Calculated properties

Q: What does TASK give for a substitutional phosphorus defect (P_C) near the SiO2-on-SiC interface (4H polytype, (11-20) plane) (2.1 Å into the 4H-SiC from interface 1) (remark: one site in one model; shallow levels aren't counted)?
A: The stable charge state q at EF = EV (4H-SiC) is 1 e and the lowest-formation-energy charge state at the 4H-SiC conduction band minimum is -1 e.